[HISS] Pt9MnHf2 (P4/mmm, #123): calculated band-gap energy = 0.00 eV
[AM05] α-quartz GeO2 (P3121), -2% uniaxial strain along [0001]: calculated band-gap energy = 3.04 eV [observed: unstrained GeO2 (hexagonal, quartz type, P3121): band gap 6.6 eV]
[HSE06 hybrid DFT] Fe6CSi2 (P-62m, #189), without spin polarization: calculated band-gap energy = 0.00 eV
[v2-sregTM] 1T-ZrTe2 (P-3m1): calculated band-gap energy = 0.00 eV
[vdW-DF2] LaSrNaBr6 (P3, #143): calculated band-gap energy = 2.91 eV
[HSE06 hybrid DFT] zinc-blende InSb (F-43m), -1.6% biaxial strain in the (110) plane: calculated band-gap energy = 0.40 eV [observed: unstrained InSb (ZnS type, F-43m): band gap 0.17 eV (298 K)]
[revM11] CO2 (carbon dioxide) (C2/c, #15), pressurized to 1.5 GPa: calculated band-gap energy = 13.59 eV
[DD-PBE0] SnMgAs2O8 (C2/m, #12): calculated band-gap energy = 4.86 eV